| formula | space group | system | method | remark | E_form [eV] |
|---|---|---|---|---|---|
| Mg2Cd3S3Te2 | Cm | V_Te⁰ center (next to 1 Cd and 3 Mg), supercell size: 30 atoms, reference: pure elements | LDA | doubtful: it includes the strain energy of another functional's geometry | 3.21 |
| Ca2IrCuN | P4/mmm | V_Ca⁰ center, supercell size: 30 atoms, reference: pure elements | PET-OMat-S (machine-learned potential) | - | 2.60 |
| Ir3Al4 | R-3m | neutral Al-on-Ir antisite (11-fold site), 28-atom cell, Al-rich | TPSS | doubtful: it includes the strain energy of another functional's geometry | -0.82 |
| Nb4AlGeC2 | P-6m2 | neutral Ar interstitial, 32-atom cell, from the pure elements | TPSS | doubtful: it includes the strain energy of another functional's geometry | 7.67 |
| Ca2Au4AgAl3 | P-4m2 | O_i⁰ center, supercell size: 30 atoms, reference: pure elements | BEEF-vdW | doubtful: it includes the strain energy of another functional's geometry | -3.51 |
| Pd6B | C2/c | H_i⁰ center, B-rich limit, 42-atom supercell | PET-OMAD-S (machine-learned potential) | - | -0.30 |
| HfTa4Nb2C7 | C2/m | neutral Ta vacancy (site 2 of 2), 28-atom cell, from the pure elements | PBEsol | - | 5.03 |
| Hf5MoN6 | P-6m2 | neutral Hf-on-Mo antisite, 48-atom cell, from the pure elements | PET-OMAD-S (machine-learned potential) | - | -3.89 |
| Pd3AgCu2 | P4/mmm | V_Cu⁰ center, supercell size: 24 atoms, reference: pure elements | r²SCAN+D3(BJ) | - | 1.55 |
| Rb2PdH6 | Fm-3m | neutral Rb interstitial, 36-atom cell, from the pure elements | PBEsol | - | 0.47 |
| Zr4NbCN4 | R3m | neutral N vacancy (site 1 of 4), 30-atom cell, from the pure elements | PET-MAD-S 1.6 (machine-learned potential) | - | 3.22 |
| Ag2GaAlO4 | I-4 | H_i⁰ center, supercell size: 32 atoms, reference: pure elements | PET-OMat-S (machine-learned potential) | - | 0.41 |